Calculated properties

- BaPbZr2O6 in Pmm2, -3% biaxial strain in the (001) plane: rSCAN electron effective mass m* 0.69 m_0